DFT results

Calculations on the (100) surface of V3B2 in P4/mbm (11.4 Å film) with r²SCAN yield a nearest-neighbor distance averaged over all atoms of 2.042 Å, a geometric slab thickness excluding atomic radii of 10.30 Å and a shortest interatomic distance of 1.727 Å. With GGA-PBE, we obtain for hexagonal CInNbTi(11-20) in P-6m2 (film 6.3 angstroms in thickness) a nearest-neighbor distance averaged over all atoms of 2.297 Å, a geometric slab thickness excluding atomic radii of 4.785 Å and a shortest interatomic distance of 2.023 Å. With r²SCAN, we obtain for B2 AgCd(110) (film 4.7 angstroms in thickness) a nearest-neighbor distance averaged over all atoms of 2.901 Å, a geometric slab thickness excluding atomic radii of 2.514 Å and a shortest interatomic distance of 2.901 Å. Calculations on a (111) thin film of Mo (thickness ~10 Å, Nb replacing the outermost Mo atoms) with GGA-PBEsol yield a nearest-neighbor distance averaged over all atoms of 2.610 Å, a separation of the outermost nuclei along the surface normal of 8.754 Å and a nearest-neighbor distance between a substituted site and the rest of the film of 2.569 Å. With GGA-PBE, we obtain for the (101) surface of Li4WO4 in I4/m (11.7 Å film) a nearest-neighbor distance averaged over all atoms of 1.914 Å, a geometric slab thickness excluding atomic radii of 10.84 Å and a shortest interatomic distance of 1.877 Å. With GGA-PBE, we obtain for rhombohedral CoFe4Ni2(0001) in R-3m (film 5.7 angstroms in thickness) a nearest-neighbor distance averaged over all atoms of 2.336 Å, a geometric slab thickness excluding atomic radii of 4.620 Å and a shortest interatomic distance of 2.310 Å. Calculations on monoclinic Li3Mg2(100) in C2/m (film 14.4 angstroms in thickness) with GGA-PBE yield a nearest-neighbor distance averaged over all atoms of 2.925 Å, a geometric slab thickness excluding atomic radii of 12.14 Å and a shortest interatomic distance of 2.911 Å. With PBE+D3(BJ), we obtain for a sheet of HfSSe in P3m1 (5 layers) a nearest-neighbor distance averaged over all atoms of 2.585 Å, a separation of the outermost nuclei along the surface normal of 26.76 Å and an avg. interlayer spacing of 5.929 Å. With GGA-PBE, we obtain for tetragonal As2In5P3(100) in I-4m2 (film 8.6 angstroms in thickness) a nearest-neighbor distance averaged over all atoms of 2.586 Å, a geometric slab thickness excluding atomic radii of 7.125 Å and a shortest interatomic distance of 2.544 Å. With r²SCAN, we obtain for monoclinic MoTa2W2(010) in Cm (film 6.7 angstroms in thickness) a nearest-neighbor distance averaged over all atoms of 2.718 Å, a geometric slab thickness excluding atomic radii of 4.524 Å and a shortest interatomic distance of 2.694 Å. With GGA-PBEsol, we obtain for rhombohedral AlGaSb2(11-20) in R3m (film 4.3 angstroms in thickness) a nearest-neighbor distance averaged over all atoms of 2.613 Å, a geometric slab thickness excluding atomic radii of 2.789 Å and a shortest interatomic distance of 2.601 Å. With GGA-PBE, we obtain for hexagonal SSeZn2(10-10) in P6_3mc (film 10.3 angstroms in thickness) a nearest-neighbor distance averaged over all atoms of 2.337 Å, a geometric slab thickness excluding atomic radii of 9.284 Å and a shortest interatomic distance of 2.185 Å. Calculations on the (111) surface of Na2Te in Fm-3m (4.1 Å film) with LDA yield a nearest-neighbor distance averaged over all atoms of 3.048 Å, a geometric slab thickness excluding atomic radii of 1.857 Å and a shortest interatomic distance of 3.048 Å. With GGA-PBEsol, we obtain for orthorhombic Ni2Si(001) (film 3.5 angstroms in thickness) a nearest-neighbor distance averaged over all atoms of 2.262 Å, a geometric slab thickness excluding atomic radii of 2.457 Å and a shortest interatomic distance of 2.183 Å. Calculations on wolframite-type O4WZn(001) (film 4.9 angstroms in thickness) with GGA-PBEsol yield a nearest-neighbor distance averaged over all atoms of 1.807 Å, a geometric slab thickness excluding atomic radii of 4.213 Å and a shortest interatomic distance of 1.785 Å. Calculations on rhombohedral As4Ga5P(11-20) in R3m (film 7.9 angstroms in thickness) with GGA-PBEsol yield a nearest-neighbor distance averaged over all atoms of 2.404 Å, a geometric slab thickness excluding atomic radii of 6.570 Å and a shortest interatomic distance of 2.322 Å. With GGA-PBE, we obtain for tetragonal Lu2N4O3Si3(100) in P-42_1m (film 11.4 angstroms in thickness) a nearest-neighbor distance averaged over all atoms of 1.752 Å, a geometric slab thickness excluding atomic radii of 10.19 Å and a shortest interatomic distance of 1.585 Å. Calculations on a 2D form of rhombohedral GeIn2Te4 in R3m (2-layer stack) with r²SCAN+rVV10 yield a nearest-neighbor distance averaged over all atoms of 2.890 Å, a separation of the outermost nuclei along the surface normal of 24.31 Å and an avg. interlayer spacing of 13.73 Å. With GGA-PBEsol, we obtain for the (10-10) surface of C14 ScMn2 in P63/mmc (12.6 Å film) (remark: doubtful) a nearest-neighbor distance averaged over all atoms of 2.436 Å, a geometric slab thickness excluding atomic radii of 11.38 Å and a shortest interatomic distance of 2.144 Å. Calculations on tetragonal MgSe2Zn(110) in P4/mmm (film 10.9 angstroms in thickness) with GGA-PBE yield a nearest-neighbor distance averaged over all atoms of 2.602 Å, a geometric slab thickness excluding atomic radii of 8.537 Å and a shortest interatomic distance of 2.494 Å. With GGA-PBEsol, we obtain for the (100) surface of CaMnBi2 in P4/nmm (4.5 Å film) (remark: not the ground state) a nearest-neighbor distance averaged over all atoms of 2.900 Å, a geometric slab thickness excluding atomic radii of 3.958 Å and a shortest interatomic distance of 2.688 Å. Calculations on a 2D form of trigonal Se2V in P-3m1 (2-layer stack) with PBE+D3(BJ) yield a nearest-neighbor distance averaged over all atoms of 2.473 Å, a separation of the outermost nuclei along the surface normal of 9.189 Å and an avg. interlayer spacing of 6.010 Å. Calculations on rhombohedral In2NP(11-20) in R3m (film 5.7 angstroms in thickness) with GGA-PBEsol yield a nearest-neighbor distance averaged over all atoms of 2.216 Å, a geometric slab thickness excluding atomic radii of 4.678 Å and a shortest interatomic distance of 2.074 Å. Calculations on monoclinic HfTi(100) in C2 (film 6.6 angstroms in thickness) with GGA-PBEsol yield a nearest-neighbor distance averaged over all atoms of 2.829 Å, a geometric slab thickness excluding atomic radii of 5.157 Å and a shortest interatomic distance of 2.737 Å. Calculations on a 2D form of monoclinic BiSb3Se3Te3 in Cm (2-layer stack) with PBE+D3(BJ) yield a nearest-neighbor distance averaged over all atoms of 2.880 Å, a separation of the outermost nuclei along the surface normal of 17.17 Å and an avg. interlayer spacing of 9.781 Å. With GGA-PBEsol, we obtain for orthorhombic Ge2N2O(110) in Cmc2_1 (film 4.9 angstroms in thickness) a nearest-neighbor distance averaged over all atoms of 1.776 Å, a geometric slab thickness excluding atomic radii of 3.281 Å and a shortest interatomic distance of 1.753 Å. Calculations on the (110) surface of rock-salt NbC in Fm-3m (7.9 Å film) with GGA-PBEsol yield a nearest-neighbor distance averaged over all atoms of 2.142 Å, a geometric slab thickness excluding atomic radii of 6.290 Å and a shortest interatomic distance of 2.075 Å. Calculations on a sheet of rhombohedral GeSe in R3m (2 layers) with rev-vdW-DF2 yield a nearest-neighbor distance averaged over all atoms of 2.566 Å, a separation of the outermost nuclei along the surface normal of 5.909 Å and an avg. interlayer spacing of 4.469 Å. With LDA, we obtain for cubic AlIrMnTa(110) in F-43m (film 6.4 angstroms in thickness) (remark: doubtful) a nearest-neighbor distance averaged over all atoms of 2.530 Å, a geometric slab thickness excluding atomic radii of 4.547 Å and a shortest interatomic distance of 2.459 Å. Calculations on rutile O2Ti(100) (film 9.2 angstroms in thickness) with GGA-PBEsol yield a nearest-neighbor distance averaged over all atoms of 1.850 Å, a geometric slab thickness excluding atomic radii of 8.814 Å and a shortest interatomic distance of 1.830 Å. With GGA-PBEsol, we obtain for the (11-20) surface of Ni2GaAl2 in P3m1 (4.0 Å film) a nearest-neighbor distance averaged over all atoms of 2.403 Å, a geometric slab thickness excluding atomic radii of 2.183 Å and a shortest interatomic distance of 2.387 Å. With PBE+D3(BJ), we obtain for a 2D form of trigonal In2SSe in P3m1 (1 monolayer) a nearest-neighbor distance averaged over all atoms of 2.599 Å, a separation of the outermost nuclei along the surface normal of 5.289 Å and a lattice parameter a of 3.949 Å.